With PBEsol, we obtain for CsLiFeS2 (space group Cmme, #67) (↑↑ spin arrangement) a lattice parameter a of 5.592 Å, a lattice parameter b of 13.79 Å, a c of 5.760 Å, a calculated density of 3.887 g/cm3 and an average nearest-neighbor distance of 2.585 Å.

Calculations on LaIrAs (space group I4_1md, #109) (-4.5% uniaxial deformation along [100], cell otherwise fixed) with MACE-MPA-0 (machine-learned potential) yield a total energy per atom referenced to zero strain of 19.90 meV/atom and a uniaxial normal stress (compression negative) of -6.749 GPa.